cesium hexafluorotantalate [P3m1, No. 156] by PBE0 => volume 24 Å³ per atom
UIr2Ge2 [P4/nmm, No. 129] by GGA-PBE => volume 18 Å³ per atom
YCu3Co4O12 [Im-3] by r²SCAN => volume 9 Å³ per atom
LaGdRhTe3 [Cmcm, No. 63] by r²SCAN => volume 28 Å³ per atom